Relaxed structures from a DFT study of Cu on Ga's site at the perfect screw dislocation in GaAs (F-43m)

They can include metastable forms and reference structures, such as a clean host or a free molecule. Learned potentials proposed many of the starting structures, and made any amorphous part.

The defect in the dipole's cell (As288CuGa287, charge -2), relaxed in r2SCAN:
576
Lattice="21.2493 -19.6576 2.0034 20.655 19.6576 -2.0062 0 0 16.0337" pbc="T T T"
Ga 30.107 10.231 -0.975
As 27.774 9.471 -0.767
Ga 13.841 6.895 -0.673
As 13.844 9.347 -0.742
As 25.471 6.175 -0.568
Ga 16.158 10.182 -0.593
Ga 23.129 10.258 -0.571
As 16.154 12.635 -0.556
Ga 25.43 13.559 -0.597
As 18.515 6.122 -0.502
Ga 20.828 6.961 -0.487
As 20.814 9.418 -0.529
As 23.116 12.717 -0.509
Ga 18.461 13.477 -0.471
Ga 18.546 3.669 -0.358
As 18.437 15.93 -0.324
Ga 20.734 16.785 -0.296
Ga 40.717 0.4 0.025
As 20.658 19.234 -0.032
Ga 5.786 0.487 0.112
As 25.717 -3.64 0.392
Ga 14.12 -2.953 0.382
As 5.686 2.927 0.385
Ga 35.961 3.602 0.432
Ga 28.037 -2.766 0.492
Ga 30.082 0.581 0.606
As 33.67 2.735 0.61
Ga 8.001 3.703 0.62
As 11.851 -3.88 0.692
As 8.008 6.168 0.734
As 30.402 -6.93 0.843
Ga 11.809 -6.296 0.772
Ga 31.288 6.951 0.905
As 10.335 9.408 0.985
As 31.291 9.414 0.98
As 9.458 -6.968 1.117
Ga 10.329 6.949 1.064
Ga 32.709 -6.119 1.211
As 28.937 6.271 1.197
Ga 12.667 10.182 1.214
As 32.684 -3.646 1.312
As 12.727 2.787 1.332
Ga 28.96 3.848 1.255
Ga 26.618 10.279 1.285
As 15.02 6.091 1.377
Ga 24.311 6.993 1.445
As 17.327 9.377 1.428
As 24.298 9.452 1.417
As 26.615 12.743 1.36
Ga 14.979 13.455 1.434
Ga 7.039 -2.765 1.526
Ga 15.033 3.634 1.523
As 21.996 6.153 1.525
Ga 17.336 6.922 1.478
Ga 19.641 10.216 1.476
As 19.627 12.671 1.527
Ga 21.936 13.514 1.521
As 4.739 -3.638 1.582
Ga 35.016 -2.917 1.591
As 26.671 2.9 1.582
As 10.711 -0.565 1.661
As 19.713 2.85 1.683
Ga 22.022 3.694 1.668
As 21.9 15.967 1.679
As 34.887 -0.477 1.927
Ga 12.945 0.372 1.919
As 17.501 -0.452 2.025
As 24.344 -0.393 1.992
Ga 2.278 0.44 2.003
Ga 19.797 0.401 1.97
Ga 26.634 0.421 1.961
Ga 37.2 0.37 2.014
As 6.957 -0.329 2.095
As 20 -16.807 2.294
Ga 22.301 -15.952 2.308
As 22.195 -3.691 2.287
Ga 17.569 -2.903 2.274
Ga 24.5 -2.833 2.327
As 22.28 -13.497 2.445
As 19.918 -6.988 2.442
Ga 22.229 -6.142 2.445
As 15.267 -3.75 2.403
As 37.159 2.814 2.389
Ga 4.529 3.735 2.407
Ga 17.615 -12.746 2.493
Ga 24.59 -12.656 2.517
As 17.615 -10.285 2.543
As 24.592 -10.2 2.547
Ga 19.927 -9.444 2.492
Ga 15.277 -6.204 2.539
As 15.305 -13.585 2.593
As 26.913 -6.896 2.607
As 29.273 -3.603 2.626
Ga 10.61 -2.912 2.612
Ga 26.906 -9.348 2.679
As 9.174 3.017 2.722
Ga 32.444 3.617 2.732
Ga 12.963 -9.476 2.759
As 12.967 -7.025 2.772
Ga 29.243 -6.062 2.787
As 32.477 6.095 2.834
Ga 30.112 10.246 3.037
Ga 9.074 0.612 3.067
Cu 29.939 0.633 3.102
As 30.127 2.933 3.143
As 11.523 6.112 3.138
As 33.919 -7.03 3.204
Ga 8.288 -6.099 3.186
Ga 11.524 3.646 3.231
Ga 13.844 6.918 3.338
Ga 27.787 7.008 3.263
As 13.835 9.376 3.269
As 27.782 9.467 3.264
As 8.313 -3.627 3.361
Ga 31.573 -2.82 3.379
As 25.47 6.185 3.444
Ga 16.155 10.191 3.415
Ga 23.125 10.251 3.439
Ga 25.427 13.549 3.405
As 18.507 6.111 3.506
Ga 20.822 6.953 3.52
As 20.81 9.411 3.479
As 16.147 12.645 3.451
As 23.114 12.708 3.498
Ga 18.456 13.484 3.539
As 36.219 -3.752 3.573
Ga 3.543 -2.832 3.647
As 16.219 2.811 3.588
Ga 25.501 3.724 3.563
Ga 38.515 -2.905 3.699
As 23.188 2.886 3.691
Ga 18.534 3.655 3.652
As 18.428 15.938 3.686
Ga 20.726 16.791 3.718
As 27.932 -0.341 3.925
As 38.455 -0.453 3.95
As 3.386 -0.392 3.989
As 20.952 -0.424 4.001
Ga 16.265 0.372 3.969
Ga 23.233 0.432 3.971
Ga 40.742 0.401 4.003
As 20.639 19.24 3.994
As 13.935 -0.48 4.07
Ga 33.845 0.321 4.078
Ga 5.652 0.443 4.075
As 23.477 -16.769 4.288
Ga 18.811 -16.004 4.331
As 18.734 -3.726 4.294
Ga 21.035 -2.873 4.263
As 31.582 -0.495 4.332
Ga 18.758 -6.18 4.44
As 25.676 -3.658 4.393
Ga 14.076 -2.925 4.389
Ga 27.962 -2.745 4.445
As 5.707 2.911 4.395
As 18.794 -13.545 4.475
As 25.759 -13.47 4.528
Ga 21.103 -12.701 4.458
As 21.097 -10.245 4.498
Ga 23.411 -9.402 4.534
As 16.45 -7.02 4.529
As 23.4 -6.95 4.475
Ga 35.959 3.621 4.457
Ga 14.135 -12.764 4.642
Ga 16.452 -9.476 4.565
Ga 25.715 -6.103 4.565
As 33.665 2.767 4.632
Ga 28.072 -12.646 4.699
As 14.143 -10.309 4.712
As 28.076 -10.196 4.706
As 11.742 -3.66 4.679
Ga 7.995 3.838 4.68
Ga 11.757 -6.147 4.773
As 7.986 6.259 4.758
Ga 30.403 -9.41 4.937
As 30.412 -6.96 4.852
Ga 31.28 6.926 4.895
As 10.339 9.416 4.996
As 31.285 9.394 4.982
As 9.449 -6.945 5.135
Ga 10.333 6.962 5.071
Ga 32.765 -6.285 5.203
Ga 28.991 3.649 5.247
As 28.963 6.138 5.213
As 32.806 -3.876 5.273
Ga 12.669 10.182 5.255
Ga 26.606 10.288 5.293
As 12.72 2.738 5.371
As 15.014 6.074 5.384
As 17.325 9.374 5.433
As 24.293 9.448 5.428
As 26.599 12.742 5.373
Ga 7.059 -2.808 5.5
Ga 15.03 3.61 5.54
As 21.99 6.153 5.534
Ga 17.332 6.915 5.487
Ga 24.305 6.987 5.455
Ga 19.64 10.215 5.483
As 19.631 12.673 5.531
Ga 14.983 13.446 5.456
Ga 21.942 13.518 5.527
As 4.745 -3.654 5.583
Ga 35.069 -2.955 5.599
As 26.658 2.902 5.571
Ga 9.039 0.559 5.674
As 19.712 2.85 5.69
Ga 22.021 3.697 5.671
As 21.911 15.975 5.682
Ga 26.716 0.444 5.842
As 35.141 -0.509 5.942
As 17.495 -0.461 5.975
As 6.83 -0.386 6.026
As 24.407 -0.386 6.001
Ga 2.275 0.44 6.049
Ga 19.779 0.399 5.952
Ga 37.375 0.371 6.022
Ga 12.85 0.332 6.134
As 20.002 -16.809 6.297
Ga 22.302 -15.959 6.311
As 22.2 -3.686 6.305
Ga 17.559 -2.909 6.27
Ga 24.506 -2.828 6.339
As 15.259 -3.76 6.385
As 37.187 2.808 6.388
Ga 4.526 3.733 6.389
As 22.282 -13.504 6.451
Ga 17.618 -12.739 6.505
Ga 24.592 -12.66 6.527
Ga 19.929 -9.44 6.504
As 19.921 -6.984 6.456
Ga 15.272 -6.215 6.534
Ga 22.233 -6.14 6.457
As 15.308 -13.573 6.611
As 17.617 -10.28 6.557
As 24.586 -10.208 6.554
As 26.899 -6.928 6.608
As 29.222 -3.655 6.584
Ga 12.955 -9.486 6.732
Ga 26.905 -9.38 6.682
As 12.956 -7.028 6.72
As 9.169 2.873 6.654
Ga 29.223 -6.101 6.784
Ga 10.608 -3.013 6.826
Ga 32.429 3.615 6.762
As 32.454 6.091 6.844
As 31.668 -0.612 6.909
Ga 30.106 10.228 7.04
As 10.695 -0.587 7.083
As 11.507 6.106 7.142
Ga 8.267 -6.107 7.207
Ga 31.567 -3.027 7.165
Ga 11.479 3.645 7.207
Ga 27.783 7.002 7.226
As 33.919 -7.031 7.268
As 30.112 2.853 7.281
Ga 13.841 6.893 7.346
As 13.843 9.345 7.279
As 27.777 9.456 7.252
As 8.27 -3.648 7.401
As 25.472 6.172 7.447
Ga 16.158 10.179 7.425
Ga 23.128 10.258 7.448
Ga 25.429 13.559 7.421
As 18.514 6.123 7.516
Ga 20.827 6.961 7.531
As 20.813 9.419 7.489
As 16.154 12.632 7.463
As 23.115 12.717 7.51
Ga 18.462 13.476 7.547
As 36.222 -3.763 7.608
Ga 3.558 -2.824 7.649
As 16.243 2.817 7.606
Ga 25.505 3.71 7.583
Ga 38.515 -2.91 7.721
As 23.186 2.884 7.694
Ga 18.545 3.669 7.661
As 18.439 15.929 7.696
Ga 20.736 16.784 7.723
Ga 33.798 0.3 7.873
As 38.46 -0.463 8.018
As 3.484 -0.379 8.005
As 20.924 -0.421 8.001
As 27.77 -0.4 7.957
Ga 16.428 0.381 7.975
Ga 23.222 0.431 7.955
Ga 40.733 0.4 8.042
As 20.66 19.234 7.991
As 14.185 -0.502 8.06
Ga 5.786 0.487 8.13
As 23.471 -16.766 8.3
Ga 18.826 -15.993 8.338
As 18.718 -3.722 8.301
Ga 21.022 -2.87 8.27
Ga 29.992 0.54 8.281
Ga 18.746 -6.177 8.449
As 25.697 -3.657 8.401
Ga 14.12 -2.954 8.4
As 5.686 2.927 8.402
Ga 35.964 3.595 8.449
As 18.803 -13.539 8.482
As 25.761 -13.47 8.54
Ga 21.111 -12.697 8.464
As 21.104 -10.242 8.506
Ga 23.416 -9.4 8.544
As 16.435 -7.017 8.539
As 23.407 -6.948 8.484
Ga 28.018 -2.812 8.488
Ga 16.439 -9.476 8.575
Ga 25.724 -6.106 8.571
As 33.662 2.723 8.615
Ga 8.001 3.702 8.637
Ga 14.119 -12.757 8.653
Ga 28.069 -12.626 8.744
As 14.119 -10.289 8.721
As 28.075 -10.179 8.733
As 11.851 -3.881 8.71
Ga 11.808 -6.298 8.789
As 8.008 6.167 8.752
As 30.405 -6.947 8.859
Ga 31.288 6.942 8.914
Ga 30.409 -9.404 8.951
As 10.335 9.407 9.006
As 31.289 9.406 8.995
As 9.457 -6.971 9.134
Ga 10.329 6.948 9.083
Ga 32.721 -6.16 9.217
As 28.942 6.241 9.215
Ga 12.667 10.183 9.237
As 32.71 -3.694 9.294
Ga 28.967 3.812 9.276
Ga 26.619 10.274 9.299
As 12.726 2.788 9.35
As 15.019 6.092 9.397
As 17.326 9.378 9.447
As 24.299 9.449 9.434
As 26.616 12.74 9.376
Ga 7.039 -2.765 9.544
Ga 15.032 3.635 9.542
As 21.996 6.152 9.542
Ga 17.336 6.922 9.497
Ga 24.313 6.988 9.46
Ga 19.639 10.217 9.494
As 19.625 12.672 9.546
Ga 14.979 13.454 9.453
Ga 21.934 13.515 9.539
As 4.738 -3.637 9.601
Ga 35.032 -2.93 9.601
As 26.672 2.896 9.587
As 10.709 -0.565 9.678
As 19.717 2.85 9.702
Ga 22.027 3.694 9.684
As 21.898 15.968 9.699
As 34.907 -0.488 9.927
Ga 12.943 0.372 9.937
Ga 26.629 0.424 9.929
As 17.501 -0.452 10.047
As 24.348 -0.396 10.008
Ga 2.279 0.441 10.023
Ga 19.798 0.402 9.997
Ga 37.219 0.365 10.021
As 6.956 -0.329 10.113
As 20.003 -16.806 10.31
Ga 22.303 -15.951 10.325
As 22.198 -3.69 10.306
Ga 17.569 -2.904 10.295
Ga 24.506 -2.835 10.345
As 15.267 -3.752 10.422
As 37.162 2.808 10.405
Ga 4.53 3.736 10.424
As 22.28 -13.497 10.462
Ga 17.615 -12.749 10.509
Ga 24.591 -12.657 10.535
Ga 19.927 -9.445 10.509
As 19.919 -6.988 10.459
Ga 22.231 -6.142 10.463
As 15.302 -13.591 10.608
As 17.614 -10.288 10.56
As 24.591 -10.2 10.564
As 26.91 -6.901 10.622
Ga 15.276 -6.206 10.557
As 29.269 -3.623 10.623
Ga 10.609 -2.912 10.629
Ga 26.905 -9.352 10.696
As 9.174 3.017 10.74
Ga 12.961 -9.481 10.776
As 12.965 -7.028 10.79
Ga 29.243 -6.082 10.801
Ga 30.072 0.586 10.844
Ga 32.474 3.623 10.757
As 32.474 6.096 10.85
Ga 9.074 0.612 11.085
Ga 30.112 10.243 11.051
As 33.917 -7.028 11.232
Ga 8.287 -6.101 11.202
As 30.13 2.993 11.241
Ga 11.523 3.647 11.249
As 11.523 6.113 11.157
Ga 31.582 -2.883 11.325
Ga 27.789 7.001 11.278
As 13.832 9.382 11.292
As 27.784 9.461 11.276
As 8.312 -3.628 11.377
Ga 13.843 6.923 11.358
Ga 16.153 10.193 11.434
Ga 25.426 13.55 11.419
As 18.507 6.112 11.523
As 25.473 6.18 11.459
Ga 20.822 6.954 11.536
As 20.811 9.411 11.495
Ga 23.126 10.249 11.455
As 16.143 12.647 11.472
As 23.114 12.707 11.514
As 36.215 -3.754 11.595
As 16.22 2.811 11.605
Ga 25.508 3.719 11.583
Ga 18.453 13.485 11.557
Ga 38.513 -2.906 11.716
Ga 3.541 -2.83 11.665
As 23.196 2.884 11.708
Ga 18.534 3.655 11.669
As 18.422 15.94 11.707
Ga 20.721 16.791 11.736
As 27.943 -0.315 11.909
As 38.447 -0.455 11.973
As 3.385 -0.391 12.009
As 20.971 -0.422 12.022
Ga 16.262 0.372 11.988
Ga 23.26 0.434 12.002
Ga 40.736 0.4 12.023
As 20.633 19.241 12.014
As 13.933 -0.481 12.088
Ga 33.862 0.339 12.064
Ga 5.651 0.444 12.094
As 23.478 -16.767 12.305
Ga 18.813 -16.003 12.346
As 18.739 -3.725 12.312
Ga 21.043 -2.871 12.284
As 31.646 -0.598 12.265
As 25.705 -3.629 12.41
Ga 14.075 -2.926 12.407
As 5.707 2.913 12.412
As 18.795 -13.544 12.492
As 25.76 -13.468 12.546
Ga 21.106 -12.696 12.475
As 21.102 -10.239 12.515
As 16.45 -7.021 12.546
As 23.413 -6.936 12.492
Ga 18.76 -6.179 12.458
Ga 28.017 -2.749 12.471
Ga 35.962 3.617 12.476
Ga 16.452 -9.478 12.582
Ga 23.417 -9.393 12.552
Ga 25.731 -6.085 12.582
Ga 14.138 -12.769 12.659
Ga 28.073 -12.643 12.717
As 14.142 -10.313 12.729
As 28.076 -10.192 12.724
As 11.742 -3.661 12.695
As 33.665 2.767 12.663
Ga 7.995 3.84 12.697
Ga 11.756 -6.148 12.79
As 7.987 6.262 12.775
As 30.412 -6.952 12.874
Ga 31.283 6.932 12.922
Ga 30.402 -9.403 12.956
As 10.338 9.423 13.014
As 31.287 9.398 12.998
Ga 10.333 6.967 13.089
As 9.449 -6.947 13.15
Ga 32.761 -6.258 13.228
As 28.963 6.156 13.239
As 32.783 -3.846 13.298
Ga 12.664 10.2 13.274
Ga 26.605 10.29 13.304
As 12.72 2.738 13.388
Ga 28.983 3.681 13.361
As 15.014 6.075 13.4
As 17.326 9.375 13.45
As 24.295 9.445 13.443
As 26.599 12.743 13.386
Ga 7.058 -2.807 13.517
As 21.991 6.153 13.549
Ga 17.332 6.917 13.503
Ga 24.306 6.985 13.472
Ga 19.641 10.216 13.499
As 19.631 12.673 13.548
Ga 14.976 13.456 13.475
Ga 21.942 13.519 13.543
As 4.745 -3.653 13.599
Ga 35.055 -2.944 13.613
As 26.657 2.919 13.607
Ga 15.03 3.611 13.556
Ga 9.038 0.56 13.691
As 19.714 2.849 13.704
Ga 22.023 3.697 13.688
As 21.911 15.975 13.697
Ga 26.802 0.477 13.927
As 17.498 -0.46 13.989
As 35.095 -0.502 13.973
As 6.831 -0.386 14.043
As 24.47 -0.372 14.02
Ga 19.784 0.399 13.967
Ga 37.34 0.364 14.04
Ga 2.271 0.441 14.068
Ga 12.848 0.332 14.151
As 20.002 -16.809 14.314
Ga 22.301 -15.958 14.328
As 22.218 -3.676 14.322
Ga 17.56 -2.908 14.286
As 15.26 -3.759 14.401
Ga 24.53 -2.815 14.365
As 37.185 2.806 14.407
Ga 4.525 3.735 14.406
As 22.283 -13.502 14.468
Ga 17.619 -12.739 14.522
Ga 24.594 -12.655 14.544
Ga 19.932 -9.436 14.521
As 19.928 -6.979 14.473
Ga 22.241 -6.131 14.475
As 15.309 -13.575 14.629
As 17.62 -10.278 14.574
As 24.589 -10.201 14.571
As 26.905 -6.913 14.627
Ga 15.274 -6.214 14.551
As 29.236 -3.62 14.617
Ga 12.957 -9.484 14.75
Ga 26.908 -9.369 14.699
As 12.957 -7.027 14.736
As 9.169 2.874 14.671
Ga 29.226 -6.073 14.801
Ga 10.607 -3.012 14.842
Ga 32.407 3.629 14.813
As 32.46 6.102 14.867
As 31.57 -0.498 15.016
As 10.694 -0.587 15.1
Ga 8.267 -6.107 15.223
Ga 31.576 -2.925 15.2
Ga 11.479 3.646 15.223
As 11.508 6.107 15.158
Ga 27.777 7.023 15.249
As 33.908 -7.009 15.295
As 30.119 2.837 15.336
As 8.27 -3.649 15.417
As 36.206 -3.754 15.627
As 16.243 2.817 15.62
Ga 25.498 3.713 15.625
Ga 38.502 -2.906 15.74
Ga 3.558 -2.824 15.665
As 23.181 2.885 15.712
Ga 33.734 0.307 15.924
As 38.438 -0.459 16.038
As 3.484 -0.379 16.02
As 20.937 -0.418 16.009
Ga 16.428 0.38 15.988
Ga 23.242 0.432 15.968
As 14.185 -0.502 16.074
As 27.849 -0.34 16.05
As 23.47 -16.765 16.317
As 18.722 -3.719 16.315
Ga 21.027 -2.867 16.283
Ga 18.823 -15.995 16.355
As 18.803 -13.539 16.499
Ga 21.111 -12.695 16.481
As 21.106 -10.24 16.523
As 23.414 -6.941 16.502
Ga 18.749 -6.174 16.464
As 25.762 -13.467 16.556
Ga 16.442 -9.472 16.591
Ga 23.419 -9.394 16.561
As 16.438 -7.013 16.555
Ga 25.73 -6.091 16.592
Ga 14.124 -12.751 16.672
As 14.123 -10.284 16.738
As 28.076 -10.174 16.749
Ga 28.069 -12.621 16.76
Ga 30.408 -9.39 16.966
